First-principles data

| Formula | Space group | System | Theory | Result |
|---|---|---|---|---|
| ordered Ca3Mg0.5Cd1.5Ga | I4mm | - | SevenNet-l3i5 (machine-learned potential) | formation energy -0.34 eV/atom |
| C11b Cr2Al | I4/mmm | +1.6% biaxial strain in the (110) plane | TM | V/N 12.5 A^3/atom |